Q: What does LDA give for HfZrSn2S8 (P3m1) (+1.6% biaxial strain in the (0001) plane, other dimensions held)?
A: The hole eff. mass (directional harmonic avg.) is 0.781 m₀, the energy relative to the unstrained structure is 5.164 meV/atom and the mean in-plane stress (negative in compression) is 2.584 GPa.

Task: estimate the AM05 result for Cd2AsF (No. 187).
Answer: DOS within ~0.2 eV of EF 0.107 states/eV per atom